Computed values

Rb6Cd8O11 (#15), temperature: 300 by Boltzmann equation in r2SCAN => mode-averaged phonon linewidth normalized by frequency at 300 K with the r2SCAN meta-GGA 4.7 %, r2SCAN coherence fraction κ_C/(κ_P + κ_C) at 300 K 44 %
Ba3LaCu8P15 (#15), temperature: 300 by Boltzmann equation in r2SCAN => mode-averaged phonon linewidth normalized by frequency at 300 K with the r2SCAN meta-GGA 1.4 %, r2SCAN coherence fraction κ_C/(κ_P + κ_C) at 300 K 6 %
Na5Mg7Ag2Sb7 (#6), temperature: 300 by Boltzmann equation in r2SCAN => mode-averaged phonon linewidth normalized by frequency at 300 K with the r2SCAN meta-GGA 11.3 %